{"compound": "dissociative electron attachment to gas-phase SeO₂Br₂ yielding O⁻ and SeOBr₂", "method": "CCSD(T)//ωB97X-D3(BJ)", "remark": "not checked against measurements", "thermochemical threshold energy at 0 K [eV]": 0.93}